DFT results

trigonal AgGa7Al3 (space group P3m1) by DFT (r2SCAN) => R at λ = 450 nm 84 %, R at λ = 550 nm 83 %, R at λ = 633 nm 83 %, R at λ = 650 nm 83 %
La2Ni4Ga3Al (space group P-4m2) by DFT (r2SCAN) => R at λ = 450 nm 49 %, R at λ = 550 nm 56 %, R at λ = 633 nm 60 %, R at λ = 650 nm 61 %
tetragonal SrAg9Zn2 (space group I41/amd) by DFT (r2SCAN) => R at λ = 450 nm 84 %, R at λ = 550 nm 88 %, R at λ = 633 nm 89 %, R at λ = 650 nm 89 %
orthorhombic Ag7Au3In2 (space group Cmmm) by DFT (r2SCAN) => R at λ = 450 nm 77 %, R at λ = 550 nm 85 %, R at λ = 633 nm 86 %, R at λ = 650 nm 86 %
orthorhombic PdAl7 (space group Cmcm) by DFT (r2SCAN) => R at λ = 450 nm 85 %, R at λ = 550 nm 85 %, R at λ = 633 nm 86 %, R at λ = 650 nm 87 %
tetragonal Ba2Au3Al4Sn (space group P-4m2) by DFT (r2SCAN) => R at λ = 450 nm 49 %, R at λ = 550 nm 55 %, R at λ = 633 nm 58 %, R at λ = 650 nm 59 %
rhombohedral TiPtBi (space group R-3m) by r2SCAN+rVV10 => R at λ = 450 nm 52 %, R at λ = 550 nm 52 %, R at λ = 633 nm 52 %, R at λ = 650 nm 52 %
orthorhombic LaPd6Au5 (space group Immm) by DFT (r2SCAN) => R at λ = 450 nm 53 %, R at λ = 550 nm 52 %, R at λ = 633 nm 56 %, R at λ = 650 nm 56 %
Ca2Ag2In (space group Immm) by DFT (r2SCAN) => R at λ = 450 nm 63 %, R at λ = 550 nm 70 %, R at λ = 633 nm 71 %, R at λ = 650 nm 72 %
orthorhombic Ca2AgGa3 (space group Fmmm) by DFT (r2SCAN) => R at λ = 450 nm 45 %, R at λ = 550 nm 57 %, R at λ = 633 nm 64 %, R at λ = 650 nm 64 %
YPt4In (space group F-43m) by DFT (r2SCAN) => R at λ = 450 nm 58 %, R at λ = 550 nm 61 %, R at λ = 633 nm 55 %, R at λ = 650 nm 54 %
orthorhombic DyNiAl2 (space group Cmcm) by DFT (r2SCAN) => R at λ = 450 nm 51 %, R at λ = 550 nm 53 %, R at λ = 633 nm 55 %, R at λ = 650 nm 56 %
monoclinic Ag3ThI2Br6 (space group C2/m) by r2SCAN+rVV10 => R at λ = 450 nm 14 %, R at λ = 550 nm 12 %, R at λ = 633 nm 11 %, R at λ = 650 nm 11 %
orthorhombic Ni2ZrSi (space group Cmcm) by DFT (r2SCAN) => R at λ = 450 nm 51 %, R at λ = 550 nm 54 %, R at λ = 633 nm 56 %, R at λ = 650 nm 56 %
orthorhombic RhRuO4 (space group Cmmm) by DFT (r2SCAN) => R at λ = 450 nm 34 %, R at λ = 550 nm 26 %, R at λ = 633 nm 38 %, R at λ = 650 nm 41 %
trigonal Mn6C2N (space group P-31m) by DFT (r2SCAN) => R at λ = 450 nm 49 %, R at λ = 550 nm 50 %, R at λ = 633 nm 54 %, R at λ = 650 nm 54 %
trigonal SrLaPt2As2 (space group P-3m1) by DFT (r2SCAN) => R at λ = 450 nm 31 %, R at λ = 550 nm 36 %, R at λ = 633 nm 43 %, R at λ = 650 nm 44 %
orthorhombic Hf5Ir6Zn (space group Immm) by DFT (r2SCAN) => R at λ = 450 nm 45 %, R at λ = 550 nm 48 %, R at λ = 633 nm 51 %, R at λ = 650 nm 53 %
CaZn2AlSi (space group Imm2) by DFT (r2SCAN) => R at λ = 450 nm 61 %, R at λ = 550 nm 49 %, R at λ = 633 nm 46 %, R at λ = 650 nm 46 %
monoclinic KPdSn (space group C2/m) by DFT (r2SCAN) => R at λ = 450 nm 48 %, R at λ = 550 nm 52 %, R at λ = 633 nm 52 %, R at λ = 650 nm 52 %
tetragonal Ti10PtSb5 (space group I422) by DFT (r2SCAN) => R at λ = 450 nm 42 %, R at λ = 550 nm 40 %, R at λ = 633 nm 49 %, R at λ = 650 nm 51 %
orthorhombic SrAg5In7 (space group Imm2) by DFT (r2SCAN) => R at λ = 450 nm 72 %, R at λ = 550 nm 74 %, R at λ = 633 nm 76 %, R at λ = 650 nm 76 %
MnNi9Ge2 (space group P4/mmm) by DFT (r2SCAN) => R at λ = 450 nm 58 %, R at λ = 550 nm 64 %, R at λ = 633 nm 66 %, R at λ = 650 nm 67 %
monoclinic Te3Se (space group C2/m) by r2SCAN+rVV10 => R at λ = 450 nm 92 %, R at λ = 550 nm 92 %, R at λ = 633 nm 92 %, R at λ = 650 nm 92 %
monoclinic ScPtP (space group P21/m) by DFT (r2SCAN) => R at λ = 450 nm 48 %, R at λ = 550 nm 49 %, R at λ = 633 nm 48 %, R at λ = 650 nm 47 %
PtAuZn2 (space group Pmmm) by DFT (r2SCAN) => R at λ = 450 nm 46 %, R at λ = 550 nm 57 %, R at λ = 633 nm 64 %, R at λ = 650 nm 66 %
TaNi2Zn (space group Fm-3m) by DFT (r2SCAN) => R at λ = 450 nm 49 %, R at λ = 550 nm 51 %, R at λ = 633 nm 47 %, R at λ = 650 nm 45 %
Hf4CuC2 (space group Cmcm) by DFT (r2SCAN) => R at λ = 450 nm 38 %, R at λ = 550 nm 40 %, R at λ = 633 nm 46 %, R at λ = 650 nm 48 %
orthorhombic Hf3ZrCo (space group Cmmm) by DFT (r2SCAN) => R at λ = 450 nm 53 %, R at λ = 550 nm 53 %, R at λ = 633 nm 55 %, R at λ = 650 nm 55 %
tetragonal Ca2NiIr3Si4 (space group P-4m2) by DFT (r2SCAN) => R at λ = 450 nm 48 %, R at λ = 550 nm 57 %, R at λ = 633 nm 67 %, R at λ = 650 nm 68 %
monoclinic MnTaS4 (space group C2/m) by r2SCAN+rVV10 => R at λ = 450 nm 36 %, R at λ = 550 nm 38 %, R at λ = 633 nm 36 %, R at λ = 650 nm 36 %
SrScZn17 (space group R3m) by DFT (r2SCAN) => R at λ = 450 nm 69 %, R at λ = 550 nm 63 %, R at λ = 633 nm 59 %, R at λ = 650 nm 59 %